Simulation summary

crystal & case & functional & remark & result \\
\hline
Cl-doped Σ5 (001) twist grain boundary of fcc Cu & 1.56 solutes per nm² of boundary & r2SCAN meta-GGA & this method missed its lab check & segregation energy at the most stable site, relative to the most stable site in bulk Cu (negative = bound) -0.90 eV \\
the first transition state in the aqueous oxidation of the Si-Si bond of Si(OH)3-SiH3 (a cluster model of silicon) by peracetic acid with HF & 3 further explicit waters, etchant at 1 mol/L, its parts already together, multistep oxidation; at this point: Si-O forms and 2 H transfers & ωB97M-V/SMD//B3LYP-D4 & - & Si-Si WBO (bond to leaving group) 0.89; IAO partial charge of the central Si 1.51 e; IAO charge q(Si) of the leaving atom 0.29 e; Wiberg bond order (WBO) of the forming silicon–oxygen bond 0.27 \\
the gas-phase ion-pair formation e⁻ + HfOCl2 → HfCl2⁺ + O⁻ + e⁻ & - & ωB97M-V//ωB97X-D3(BJ) & not checked against measurements & thermochemical threshold E$_{th}$(0 K) 13.27 eV \\
bond scission in Ta(CO)$_4$* to give Ta(CO)$_3$* and CO* on the N-terminated ε-TaN(10-11) slab & - & RPBE//rev-vdW-DF2 & this method puts whole depositions too far uphill & reaction energy for separately adsorbed reactants and products -0.18 eV \\
amorphous Si$_{44}$O$_{66}$ cell representing SiOₓ at x = 1.5 & reaction Si-Si + HF → Si-F + H-Si of one molecule with one Si-Si bond, selected typical bond: 2.32 Å, target Si coordination: 3 O and 1 Si, leaving Si coordination: 2 O and 2 Si, angles to the bond at the leaving atom: 97°, 109°, 130° & r2SCAN on r2SCAN+rVV10 geometries & barely checked against measurements; the glass is a bond-switching model; other bonds change too; probably about 0.2 eV too low, to judge by coupled cluster on molecules; the highest of 2 saddles; leaves out any barrier to the bond's final parting; a higher saddle may lie on the way & E(TS) − E(free molecule) − E(empty glass) 1.39 eV; activation barrier ΔE‡ referenced to the molecule's most stable precursor state at the bond 1.35 eV \\
non-crystalline HfO$_2$ with 6.7 surface OH groups per square nanometer & reaction HfCl4 → HfCl3* + Cl* at a full inhibitor layer of 3-hexyne (bound by hexyne + H* → C6H11*; 2.5 per nm²), at a gas pressure of 10 Pa, in a 1.19 nm² simulation cell & transition-state theory on r2SCAN+rVV10 & not checked against measurements; a lower path may exist; from a constrained structure, not a true saddle; includes a rearrangement of the surface; one patch of a glass that a learned potential made; the product can fall back, so it assumes a further step that takes 1 s; the top may be a constrained point on the way into the layer; with estimated vibrations & lg(r$_{net}$ / s⁻¹) per site, competing pathways excluded, T = 150 °C -6.8; lg(r$_{net}$ / s⁻¹) per site, competing pathways excluded, T = 250 °C -4.4; lg(r$_{net}$ / s⁻¹) per site, competing pathways excluded, T = 350 °C -4.7 \\
Ga$_2$O$_3$ (amorphous) & O atom (bonded to 4 Ga; 3.08 Å from the defect) at an O vacancy holding two H (charge +2; as one H on metal and a hydroxyl; the missing O was bonded to 3 Ga; nearest metals Ga at 1.8 Å, Ga at 1.9 Å, Ga at 2.2 Å, Ga at 2.8 Å and Ga at 2.9 Å) & r2SCAN meta-GGA & such values missed their lab check; a learned potential made the glass & ¹⁷O quadrupole coupling C_Q (eQV_zz/h) -2.12 MHz; asymmetry parameter η of the electric field gradient tensor 0.89 \\
amorphous InGaZnO4 of low density (5.24 g/cm³) & Ga atom (bonded to 4 O at 1.84 to 1.86 Å), defect-free, quenched sample 4 & r2SCAN with semicore states & such values missed their lab check; a learned potential made the glass & ⁷¹Ga quadrupole coupling C_Q (eQV_zz/h) 9.6 MHz \\